Crystal, Space group, System, Theory, Computed band gap [eV]
Pt3Pd2, I4/mmm, -, rev-vdW-DF2, 0.00
Ga5PAs3Sb, R3m, "(11-20)-oriented surface, 4.0 Å thick film", HSE, 2.21
NbMoS2Se2, Cm, "nanosheet, 1 ML", HSE06+D3(BJ), 0.00
La6Co2Ni, P-31m, "(10-10) surface, 11.9 Å film", GGA-PBEsol, 0.00